Calculated properties

We ran r²SCAN+SOC on CsF4PdRb in Pmmm, no. 47 and found that its formation energy is -2.4 eV atom⁻¹.
When HfMg3Y2 in P4/mmm, no. 123 is calculated with WC (remark: without LO-TO splitting), the highest phonon wavenumber at q = 0 (without LO–TO splitting) is 250 cm-1.
When Al3AsInP3 in Pm, no. 6 is calculated with mTASK, the calculated Eg (direct) is 2.844 eV.
When S2Se in P1, no. 1 is calculated with SevenNet-l3i5+D3(BJ) (machine-learned potential), the lowest zone-center optical phonon frequency (negative if imaginary) is 29.28 cm-1.
We ran WC on AgSn in P4/nmm, no. 129 (remark: doubtful) and found that its avg. Fermi velocity vF is 9.492 10⁵ m/s.
We ran HSE06 on As4MgPb2Zn in I-4, no. 82 and found that its formation energy is -0.2 eV atom⁻¹.
We ran HSE06 on CdWN2 in P63/mmc (on the lattice of ZnWN2) and found that its calculated band gap Eg is 1.1 eV.
When AlB2-type B2Hf in P6/mmm, no. 191 (+3% uniaxial deformation along [11-20], cell otherwise fixed) is calculated with r2SCAN (remark: without LO-TO splitting), the highest phonon wavenumber at q = 0 (without LO–TO splitting) is 796 cm-1.